Simulation summary

Task: estimate the DFT-r2SCAN result for SnCSi6 (R3m) (+0.5% biaxial strain parallel to (0001)).
Answer: average DOS within approximately ±0.2 eV of the Fermi level 0.056 states/eV per atom

Task: estimate the WC result for NiAs-type MoN (P63/mmc).
Answer: average DOS within approximately ±0.2 eV of the Fermi level 0.485 states/eV per atom and average electron speed at the Fermi level 6.736 10⁵ m/s

Task: estimate the DFT-PBEsol result for intermetallic IrCu (P-6m2) (-1.5% [1-100] uniaxial strain).
Answer: average DOS within approximately ±0.2 eV of the Fermi level 1.166 states/eV per atom, average electron speed at the Fermi level 3.072 10⁵ m/s, E_strained − E_unstrained 3.115 meV per atom and longitudinal stress in uniaxial tension (+) or compression (−) -5.280 GPa

Q: What does PBEsol+SOC give for ordered CdS0.5Se0.5 (P4/mmm) (initial symmetry Pmm2) (remark: doubtful)?
A: The average DOS within approximately ±0.2 eV of the Fermi level is 0.124 states/eV per atom.

Task: estimate the LAK result for intermetallic Ta3Al5 (Pmmm).
Answer: average DOS within approximately ±0.2 eV of the Fermi level 0.423 states/eV per atom

Q: What does DFT-r2SCAN give for CsCl-type PdLi?
A: The average DOS within approximately ±0.2 eV of the Fermi level is 0.308 states/eV per atom and the average electron speed at the Fermi level is 8.203 10⁵ m/s.

Task: estimate the revTPSS result for Li4CaCdGe2 (R-3m) (+2% biaxial strain in the (0001) plane).
Answer: average DOS within approximately ±0.2 eV of the Fermi level 0.236 states/eV per atom

Q: What does DFT-PBEsol give for Sr2RuO2S2 (Imm2) (-1% biaxial strain parallel to (001)) (remark: doubtful: the average over energy may be far from the value at the Fermi level itself, and can even change the other way)?
A: The average DOS within approximately ±0.2 eV of the Fermi level is 0.392 states/eV per atom.

Task: estimate the PW91 result for tin lead silicide (Sn2PbSi) (Pmm2) (remark: doubtful).
Answer: average DOS within approximately ±0.2 eV of the Fermi level 0.123 states/eV per atom

Task: estimate the TPSS result for AuSbAsI (R3m).
Answer: average DOS within approximately ±0.2 eV of the Fermi level 0.609 states/eV per atom and average electron speed at the Fermi level 5.824 10⁵ m/s

Q: What does DFT-r2SCAN give for lanthanum rhodium silicide (LaRhSi3) (I4mm)?
A: The average DOS within approximately ±0.2 eV of the Fermi level is 0.335 states/eV per atom.

Task: estimate the MS2 result for Ge2InGaTe5 (R3m).
Answer: average DOS within approximately ±0.2 eV of the Fermi level 0.277 states/eV per atom

Q: What does DFT-PBE give for intermetallic WMoIrPt (Pmm2)?
A: The average DOS within approximately ±0.2 eV of the Fermi level is 0.518 states/eV per atom and the average electron speed at the Fermi level is 5.229 10⁵ m/s.

Task: estimate the DFT-PBEsol result for intermetallic AgZn5AlSn (R3m).
Answer: average DOS within approximately ±0.2 eV of the Fermi level 0.311 states/eV per atom

Task: estimate the DFT-PBE result for FePtSi4 (R-3m) (on the lattice of FeNiSi4).
Answer: average DOS within approximately ±0.2 eV of the Fermi level 0.388 states/eV per atom

Q: What does WC give for ruthenium nickel germanide (RuNiGe4) (R-3m)?
A: The average DOS within approximately ±0.2 eV of the Fermi level is 0.491 states/eV per atom.

Q: What does DFT-PBEsol give for Cr2GaAs (P21)?
A: The average DOS within approximately ±0.2 eV of the Fermi level is 0.927 states/eV per atom, the electron spin polarization in an energy window around EF is 21.51 % and the maximum local spin moment is 1.220 μ_B.

Task: estimate the WC result for lithium nickel oxide (LiNiO2) (C2/m) (+4.5% biaxial strain parallel to (100)).
Answer: average DOS within approximately ±0.2 eV of the Fermi level 0.583 states/eV per atom, average electron speed at the Fermi level 1.648 10⁵ m/s, electron spin polarization in an energy window around EF 99.97 % and maximum local spin moment 0.774 μ_B

Q: What does DFT-PBEsol give for V2CSi (R-3m) (on the lattice of Ta2CSi)?
A: The average DOS within approximately ±0.2 eV of the Fermi level is 1.145 states/eV per atom and the average electron speed at the Fermi level is 2.649 10⁵ m/s.

Task: estimate the DFT-PBEsol result for B2 YCu.
Answer: average DOS within approximately ±0.2 eV of the Fermi level 0.583 states/eV per atom and average electron speed at the Fermi level 5.838 10⁵ m/s

Task: estimate the DFT-r2SCAN result for HfTi3Si2Ge2 (Pm) (+2% uniaxial strain along [100]).
Answer: average DOS within approximately ±0.2 eV of the Fermi level 0.260 states/eV per atom

Q: What does revPBE give for tantalum vanadium selenide (TaVSe5) (I4mm) (at 2 gigapascals)?
A: The average DOS within approximately ±0.2 eV of the Fermi level is 0.640 states/eV per atom and the electron spin polarization in an energy window around EF is 6.68 %.

Task: estimate the revPBE result for AgAuO (P4/mmm) (at 2.5 GPa).
Answer: average DOS within approximately ±0.2 eV of the Fermi level 0.230 states/eV per atom and average electron speed at the Fermi level 7.784 10⁵ m/s

Task: estimate the DFT-PBEsol result for strontium iron zirconium oxide (SrFe2ZrO6) (P4/mmm) (at 16 gigapascals).
Answer: average DOS within approximately ±0.2 eV of the Fermi level 0.532 states/eV per atom, electron spin polarization in an energy window around EF -57.60 % and maximum local spin moment 1.404 μ_B